Calculated properties

Mn2NiCuSb2 (R3m)
functional: DFT-r2SCAN
saturation magnetisation μ_0M_s: 0.98 T
spin polarization at the Fermi level: 99 %

hexagonal ZrMg14Y (P-6m2, no. 187)
functional: DFT-r2SCAN
saturation magnetisation μ_0M_s: 0.048 T
spin polarization at the Fermi level: 8 %